Simulation summary

We ran r2SCAN+rVV10 shifted to the HSE06 gap on In2TeS4 (I4/m) and found that its refractive index extrapolated to infinite wavelength is 2.73, its electronic dielectric constant is 7.46, its 589 nm refractive index is 3.01, its static electronic birefringence is 0.438, its birefringence (λ = 589 nm) is 0.623 and its absorption threshold for vertical transitions at α = 1 μm⁻¹ is 2.82 eV.

We ran r2SCAN+U on Rb4CuGe2O7 (P-1) and found that its largest on-site spin moment (sphere-integrated) is 0.64 μ_B.